DFT results

1. tetragonal Ag₉Cu (P4/mmm): PET-OMat-S (machine-learned potential) G_H 22.08 GPa, VRH Young's modulus 61.23 GPa, single-crystal elastic constant C11 124.4 GPa, single-crystal elastic constant C12 59.38 GPa, single-crystal elastic constant C13 84.82 GPa, single-crystal elastic constant C33 101.7 GPa
2. tetragonal CuZr₃N₄ (I4/mmm): MACE-MPA-0 (machine-learned potential) G_H 82.31 GPa, VRH Young's modulus 214.1 GPa, single-crystal elastic constant C11 316.4 GPa, single-crystal elastic constant C12 146.9 GPa, single-crystal elastic constant C13 121.8 GPa, single-crystal elastic constant C33 227.4 GPa